Calculated properties

When the etch step *Al + *OH + HCl(g) → *Al-Cl + H2O(g) (HCl turning OH into H2O) on hydroxylated alpha-phase Al₂O₃(0001) carrying 5.1 on-top OH and 5.1 bridging OH per nm² (periodic slab with a lateral area of 1.37 nm²) is calculated with r2SCAN+rVV10 (remark: the saddle covers only a later part of the step), the Al-Cl distance at the transition state (a bond that the reaction forms) is 3.06 Å, the O-H distance at the transition state (a bond that the reaction forms) is 1.04 Å, the scissile Cl–H bond length in the transition structure is 1.83 angstrom and the scissile O–Al bond length in the transition structure is 1.85 angstrom.